Computed values

| compound | symmetry | method | result | lab value |
|---|---|---|---|---|
| YNiAg | Pmma, #51 | r²SCAN | calculated density 7.10 g/cc; energy relative to competing phases 63 meV/atom; E_coh per atom 4.16 eV per atom; density of states at the Fermi level 0.77 per eV per atom | - |
| ScMnPt2 | I4/mmm, #139 | r²SCAN | calculated density 12.45 g/cc; energy relative to competing phases 39 meV/atom; E_coh per atom 5.66 eV per atom; density of states at the Fermi level 0.36 per eV per atom | - |
| SrNd2Se4 | I-42d, #122 | r2SCAN+rVV10 | calculated density 6.28 g/cc; energy relative to competing phases -2 meV/atom | - |
| Cs2LiNbO4 | Cmc21, #36 | r²SCAN | calculated density 4.37 g/cc; energy relative to competing phases -1 meV/atom; E_coh per atom 5.05 eV per atom | - |
| rock-salt ZrO | Fm-3m | r²SCAN | calculated density 7.44 g/cc; E_coh per atom 6.71 eV per atom; density of states at the Fermi level 0.447 per eV per atom | - |
| Nb4InC3 | P63/mmc | r²SCAN | calculated density 8.02 g/cc; energy relative to competing phases -11 meV/atom; E_coh per atom 7.00 eV per atom; density of states at the Fermi level 0.28 per eV per atom | - |
| TiAu2 | I4/mmm | r²SCAN | calculated density 14.48 g/cc; energy relative to competing phases -61 meV/atom; E_coh per atom 4.30 eV per atom; density of states at the Fermi level 0.41 per eV per atom | - |
| Y7HfSi8O28 | P1 | r²SCAN | calculated density 4.36 g/cc; energy relative to competing phases 48 meV/atom; E_coh per atom 6.89 eV per atom | - |
| BaHf(BO3)2 | R-3c, #167 | r²SCAN | calculated density 5.53 g/cc; energy relative to competing phases -40 meV/atom; E_coh per atom 6.99 eV per atom | - |
| Fe3Co3Sn2 | Pmmm | r²SCAN | calculated density 8.98 g/cc; energy relative to competing phases 236 meV/atom; E_coh per atom 4.27 eV per atom; density of states at the Fermi level 0.35 per eV per atom | - |
| Pb4SnTeS4 | R3m, #160 | r²SCAN | calculated density 7.21 g/cc; energy relative to competing phases 29 meV/atom; E_coh per atom 3.42 eV per atom | - |
| Cd3InSbTe3 | R3m, #160 | r2SCAN+rVV10 | calculated density 5.71 g/cc; energy relative to competing phases 44 meV/atom; E_coh per atom 2.51 eV per atom | - |
| W2Si | I4/mcm | r²SCAN | calculated density 15.20 g/cc; energy relative to competing phases 21 meV/atom; E_coh per atom 7.00 eV per atom; density of states at the Fermi level 0.54 per eV per atom | - |
| Zr4ZnO2 | Cmcm, #63 | r²SCAN | calculated density 7.10 g/cc; energy relative to competing phases 83 meV/atom; E_coh per atom 5.97 eV per atom; density of states at the Fermi level 0.40 per eV per atom | - |
| ThAu2 | P6/mmm, #191 | r²SCAN | calculated density 15.23 g/cc; energy relative to competing phases -62 meV/atom; E_coh per atom 5.04 eV per atom; density of states at the Fermi level 0.53 per eV per atom | - |
| Mg7In8ReF40 | P-1, #2 | r²SCAN | calculated density 4.51 g/cc; energy relative to competing phases 93 meV/atom; E_coh per atom 4.37 eV per atom; density of states at the Fermi level 0.06 per eV per atom | - |
| B2 YZn | - | r²SCAN | calculated density 5.65 g/cc; energy relative to competing phases -24 meV/atom; E_coh per atom 3.19 eV per atom; density of states at the Fermi level 0.93 per eV per atom | - |
| Ca3AsP2 | P-62m | r2SCAN+rVV10 | calculated density 2.90 g/cc; energy relative to competing phases 10 meV/atom; E_coh per atom 4.09 eV per atom | - |
| Ag8Mg3Ga4IrF28 | Pm, #6 | HSEsol | calculated density 5.65 g/cc; energy relative to competing phases 50 meV/atom | - |
| Mg2Al2Se3S2 | P-3m1, #164 | optB86b-vdW | calculated density 3.36 g/cc; energy relative to competing phases 6 meV/atom | - |
| LaCu3 | Cmcm | r²SCAN | calculated density 7.79 g/cc; energy relative to competing phases 25 meV/atom; E_coh per atom 4.04 eV per atom; density of states at the Fermi level 0.47 per eV per atom | - |
| GaHf6N3 | P21/m, #11 | LDA | calculated density 13.46 g/cc; energy relative to competing phases 82 meV/atom; density of states at the Fermi level 0.53 per eV per atom | - |
| Cu5Sn7 | I4mm, #107 | r2SCAN+rVV10 | calculated density 7.96 g/cc; energy relative to competing phases 138 meV/atom; E_coh per atom 3.62 eV per atom; density of states at the Fermi level 0.35 per eV per atom | - |
| Y3Al3Cr2O12 | Ia-3d, #230 | r²SCAN | calculated density 4.78 g/cc; energy relative to competing phases -2 meV/atom; E_coh per atom 6.57 eV per atom | - |
| Cu2ZnSiSe4 | I-42m | r²SCAN | calculated density 5.27 g/cc; energy relative to competing phases 6 meV/atom; E_coh per atom 3.49 eV per atom | Cu2ZnSiSe4 (orthorhombic, Pmn21): density = 5.22 g/cm³ |
| AgAsS2 | R-3, #148 | r2SCAN+rVV10 | calculated density 4.82 g/cc; energy relative to competing phases -15 meV/atom; E_coh per atom 3.27 eV per atom | density = 4.7 g/cm³ (trechmannite) |
| NaLaPdO3 | P-1, #2 | r²SCAN | calculated density 6.02 g/cc; energy relative to competing phases 156 meV/atom; E_coh per atom 4.97 eV per atom | - |
| Rb2NpF6 | Cmcm, #63 | r²SCAN | calculated density 5.52 g/cc; energy relative to competing phases -29 meV/atom; E_coh per atom 4.87 eV per atom | - |
| TbNi2Zn9 | I41/amd, #141 | r²SCAN | calculated density 8.27 g/cc; energy relative to competing phases -2 meV/atom; density of states at the Fermi level 0.56 per eV per atom | - |
| Sc5GeTe4 | C2/m | r²SCAN | calculated density 5.43 g/cc; energy relative to competing phases 16 meV/atom; E_coh per atom 4.58 eV per atom; density of states at the Fermi level 0.50 per eV per atom | - |
| Tb4AgGa12 | Im-3m, #229 | r²SCAN | calculated density 8.14 g/cc; energy relative to competing phases 8 meV/atom; density of states at the Fermi level 0.34 per eV per atom | - |
| Ti4As3 | I-43d, #220 | GGA-PBEsol | calculated density 6.32 g/cc; energy relative to competing phases 6 meV/atom; density of states at the Fermi level 0.82 per eV per atom | - |